Within HSE06 ΔSCF on r2SCAN+rVV10 geometries, a Hf atom (in C11H24HfN3; bonded to 3 N and 5 C, and to O of the surface) of reacted HfCp(NMe2)3 (turned into C11H24HfN3 (with H from the slab, on Hf and O)) on hydroxylated (001) face of monoclinic-phase HfO2 bearing 7.6 bridging OH groups per square nanometer (coverage 0.95 per nm²) (remark: not checked against measurements; other products may be lower; less sure for a transition metal in a compound) is found to have a hafnium 4f7/2 binding energy minus that of hafnium bonded to 3 nitrogen and 5 carbon atoms in gaseous HfCp(NMe2)3 of 1.44 eV.

Within PBEsol on r2SCAN+rVV10 geometries, an unsupported 6-cation-layer ZrO2 (001) slab cleaved from the antipolar Pbca phase (indexed on a 10.1 × 5.3 × 5.1 Å cell, with 2 H2O taken up on each face per 53 Å² cell) (remark: the same calculation in r2SCAN+rVV10 missed its lab check; the bare film is only metastable) is found to have an adsorption energy per H2O relative to the bare film (negative if favorable) of -2.052 eV.

the dissociation of adsorbed CH3CH2I into adsorbed C2H5 and I on the Ru(0001) surface precovered with 1.9 MeCp ligands per nm² (1.59 nm² cell) was studied in optB88-vdW//rev-vdW-DF2 (remark: the same calculation in rev-vdW-DF2 missed its lab check on clean surfaces' barriers; further bonds break past the saddle), where its Ea from the adsorbed reactant equals 0.10 eV and its activation barrier for the back reaction starting from separately adsorbed products equals 1.63 eV.

polar o-phase HfO2 (Pca21, No. 29) with Se at an anion-site fraction of 3.12% (stress-free, Hf32O62Se2 cell, lowest unconstrained path found for polarization reversal in 32 formula units) was studied in PBEsol (remark: not checked against measurements; the path passes a structure below both polar states), where its switching barrier Eb equals 26.4 meV per formula unit.

Within LAK on r2SCAN geometries, an O atom (bonded to 1 In and 2 Ga at 1.88 to 2.15 Å) in In-Ga-Zn oxide (amorphous, 1:2:1 metal atomic ratio) (defect-free, quenched sample 8) (remark: such values missed their lab check; a learned potential made the glass) is found to have a ¹⁷O NMR quadrupolar coupling parameter C_Q of -4.00 MHz.

Sb in solid solution in RuSi (ruthenium monosilicide) (Pm-3m, No. 221) (rich limits set by the pure elements or spontaneous vacancies, ignoring other compounds) was studied in r2SCAN (remark: this method missed its lab check), where its Q (V_Si mechanism, equilibrium, Ru-rich, from the most stable site) equals 2.26 eV and its equilibrium activation energy Q for diffusion via Si vacancies in the Si-rich limit, measured from its lowest-energy site equals 2.53 eV.

Within r2SCAN ΔSCF, C on Al's site next to La on Al's site in α-Al2O3 (R-3c) (charge -1, atom: O with 1 C at 1.38 Å, 2 Al at 1.95 Å and 1 La at 2.20 Å, 1.4 Å from the defect) (remark: such values missed their lab check) is found to have an O 1s XPS chemical shift relative to the defect-free host of 0.72 eV, an O 1s BE shift due to initial-state effects, relative to the perfect lattice of 0.98 eV and a core-hole screening component of the oxygen 1s XPS chemical shift vs. the defect-free crystal of -0.26 eV.

the reaction SiH3N(CH3)2* → N(CH3)2* + SiH3* on Ni/Si-terminated NiSi(111) precovered with 1.9 (EtCp) per nm² (1.54 nm² cell) was studied in optB88-vdW//rev-vdW-DF2 (remark: the same calculation in rev-vdW-DF2 missed its lab check on clean surfaces' barriers; any barrier to entering the layer is left out), where its ETS − E(gas-phase reactant) equals -0.55 eV.

The Ta_Hf-Ga_Hf complex in HfZrO4 (HZO) (Pc, No. 7) (polar orthorhombic phase, Hf and Zr in alternate (001) planes, charge -1, spin 1/2, about C1 symmetry, nucleus: Ta with 7 O at 1.98 to 2.33 Å, part of the defect and with the most spin) was studied in PBEsol on HSE06 geometries (remark: transition-metal guests' couplings missed their lab check; much of the isotropic part may be the PAW potential's error; the PAW potential made test molecules' isotropic parts too large; the orbital term is left out, and may be large; the isotropic part lacks core polarization), where its isotropic hyperfine interaction parameter for tantalum-181 equals -240 MHz.

Within DD-r2SCAN, the F_i-Al_Si complex in quartz (silicon dioxide) (P3221, No. 154) (in its lowest form at each charge) (remark: the pair may not be bound; not checked against measurements) is found to have a P_min (q = -2, EF at VBM), lowest principal value of the elastic dipole tensor Pij (P > 0 for expansion) of 5.5 eV, a middle principal elastic dipole moment at charge -2, Fermi level at VBM (sign convention: positive expands the crystal) of 7.7 eV and a P1 in the -2 charge state for EF = Ev (elastic dipole principal values ordered P1 ≥ P2 ≥ P3, positive for dilatation of the crystal) of 12.7 eV.

The etch step *Al + *NH + HF(g) + H2O(g) → *Al-F + *NH-H + H2O(g) (HF splitting its H-F bond over Al and NH, with H2O as the proton's relay) on AlN(10-10) with each surface Al terminated by one F and each surface N by one H (0.93 nm² cell) was studied in HSE06-D3(BJ)//r2SCAN+rVV10, where its calculated band gap of the thin slab before the reaction step, including surface states equals 6.05 eV, its position of the slab's highest filled level prior to reaction, with the vacuum level set to zero equals -9.18 eV and its slab conduction band minimum (CBM) including surface states, relative to vacuum, before reaction equals -3.14 eV.

Within r2SCAN, C_i migration in CoTi (Pm-3m, No. 221) (at the highest saddle for diffusion in three dimensions, C next to 3 Co and 4 Ti, host Co displaced off the lattice sites) (remark: run without spin, though r2SCAN and PBEsol would make the crystal ferromagnetic) is found to have a minimum C-Co distance of 1.87 Å, a minimum C-Ti distance of 2.05 Å, a d(C–V_Co) with the vacancy at the nearest ideal Co site of 1.02 Å and a carbon hopping distance of 1.95 Å.

An O atom (bonded to 1 Ga and 2 Zn; 3.79 Å from the defect) at an O vacancy holding two H (charge +2; as one H on metal and a hydroxyl; the missing O was bonded to 2 Ga and 2 Zn; nearest metals Ga at 1.7 Å, Ga at 2.3 Å, Zn at 2.4 Å, Zn at 2.5 Å and Ga at 3.5 Å) in amorphous Ga-Zn oxide (Ga:Zn = 2:1) was studied in LAK on r2SCAN geometries (remark: such values missed their lab check; a learned potential made the glass), where its ¹⁷O NMR quadrupolar coupling parameter C_Q equals 3.95 MHz.

Within rev-vdW-DF2, scission of chemisorbed Mo(C6H6) into adsorbed Mo and adsorbed C6H6 on Si-terminated Mo5Si3(110) (remark: this method puts whole depositions too far uphill) is found to have a reaction energy with each species adsorbed separately of 2.45 eV.

A Cl atom (bonded to B) of intact adsorbed BCl3 on distorted, bare (100) slab of cubic TaN (coverage 0.65 per nm²) was studied in r2SCAN on r2SCAN+rVV10 geometries (remark: the thin slab distorts; the surface is metastable, as it has a lower form; a bond of the surface opens), where its Q_Bader of Cl (ground state) equals -0.73 e, its final-state Bader charge of Cl, including the core-hole charge equals -0.04 e and its Bader electron gain ΔN of the adsorbate in response to core ionization (overestimates the transferred charge) equals 0.35.

MoH2Cp2 adsorbed on Si-terminated tetragonal MoSi2(112) precovered with 3.6 N(CH3)2 per nm² (1.65 nm² cell) was studied in r2SCAN+rVV10//rev-vdW-DF2 (remark: the same calculation in rev-vdW-DF2 missed its lab check on clean surfaces; an adsorbed state may be short-lived; it binds differently on the clean surface), where its adsorption energy relative to that on the clean surface (positive = destabilized) equals 0.75 eV.

Within ωB97X-D3(BJ), an intermediate in the gas-phase exchange of ligands between PtF6 and SiH2I2 to give PtF5I and SiH2FI (triplet, whose only reacting bonds are the old Pt-F and the new Si-F) is found to have an order of the additional fluorine-silicon bond between the two reacting species from Mayer analysis of 0.13, a sum of Hirshfeld charges on the atoms of the first reactant of -0.64 e and a net spin population on the first reactant fragment of 0.39.

Within RPBE, metastable RuAl(110)/O-terminated α-quartz SiO2(0001) coincidence interface with W substituting for Al (one solute atom per 1.26 nm², matched at 10:6 surface cells, rotated by 0°, SiO2 strained by 1.1% and -1%) (remark: the same calculation in r2SCAN missed its lab check; an idealized interface, with no sites tried inside the SiO2; the partner has distorted; the clean interface may be only metastable; the host has moments that may be an artifact; the interface was relaxed in a higher electronic state; the conductor would break within itself first; the fracture surfaces are metastable; the bare oxygen-rich face may have a lower form) is found to have a change in Griffith work of interfacial separation per solute atom (Rice-Wang, negative if embrittling), solute on the RuAl fracture surface of 0.07 eV.

A free-standing (100) slab, 1.06 nm thick, of TiN (titanium mononitride) (Fm-3m, No. 225) (5 atomic layers, with 5.6 F atoms/nm² adsorbed in an ordered layer on the top face, 300 K, current along [011]) was studied in r2SCAN (remark: not checked against measurements), where its width-normalised ballistic conductance for a chemical potential shift of -0.2 eV equals 13.0 G₀/nm, its width-normalised ballistic conductance for a chemical potential shift of -0.1 eV equals 13.7 G₀/nm, its width-normalised ballistic conductance for a chemical potential shift of +0.1 eV equals 16.1 G₀/nm and its width-normalised ballistic conductance for a chemical potential shift of +0.2 eV equals 16.5 G₀/nm.

A free-standing (100) slab, 3.9 nm thick, of AlPt (P213, No. 198) (32 atomic layers, both faces Al/Pt-terminated and cut 0.92 Å above the next Al/Pt layer) was studied in RPBE on rescaled r2SCAN geometries (remark: this method missed its lab check on elements' work functions), where its Φ equals 4.39 eV.

An Al atom (bonded to 5 O at 1.77 to 2.07 Å; 3.6 Å from the defect's centre; 4.4 Å into the amorphous Al2O3 from the interface) at an O vacancy (charge 0; 3.5 Å into the amorphous Al2O3 from the interface) in a stack of Al2O3 on (001) germanium was studied in PBEsol ΔSCF on HSE06 geometries (remark: atoms' shifts narrowly missed their lab check; one small model of the interface; the frozen core made Al's shifts 12% off in test molecules), where its ΔEB(Al 2p) relative to the same atom in the defect-free system equals 0.13 eV, its initial-state Al 2p binding energy shift relative to the same atom in the defect-free structure equals 0.17 eV and its final-state (screening) contribution to the Al 2p binding energy shift relative to the same atom in the defect-free structure equals -0.04 eV.

Within r2SCAN, a Ga atom (bonded to 5 O; to 4 O without the defect; 3.22 Å from the defect) at an O vacancy (charge +2; the missing O was bonded to 1 In, 2 Ga and 1 Zn; nearest metals In at 1.9 Å, Ga at 2.2 Å, Zn at 2.2 Å, Ga at 2.3 Å and Zn at 2.9 Å) in In-Ga-Zn oxide (amorphous, 2:1:1 metal atomic ratio) (remark: such values missed their lab check; a learned potential made the glass) is found to have a gallium-71 quadrupolar coupling C_Q of -15.3 MHz and an asymmetry parameter of the nuclear quadrupole interaction of 0.89.

The reaction Ge-O + HCl → Ge-Cl + H-O of one molecule with one Ge-O bond in vitreous GeO2 (at one 1.75 Å bond picked for a low transition state, with the attacked Ge bonded to 4 O, and the leaving O to 2 Ge at an angle of 128° to the bond) was studied in PBE0-D3(BJ) on r2SCAN+rVV10 geometries (remark: the same calculation in r2SCAN+rVV10 missed its lab check on reaction energies; a learned potential made the glass), where its energy change on reaction, starting from the free gas and the gas-free glass (negative when favoured) equals -0.37 eV.

Within r2SCAN on HSE06 geometries, the Si_Y-N_O complex in cubic yttria (Ia-3, No. 206) (charge +3, spin 1/2, on the Y site with 6 O at a mean 2.28 Å, about C1 symmetry, nucleus: O with 1 N at 1.38 Å and 3 Y at 2.30 to 2.55 Å, 1.38 Å from the atom with the most spin) (remark: in a test radical the isotropic part was over 25% off the all-electron value) is found to have an isotropic ¹⁷O hyperfine constant A_iso of -32.5 MHz and a ¹⁷O anisotropic HFCC A_aniso (A∥ = A_iso + 2A_aniso) of -34.4 MHz.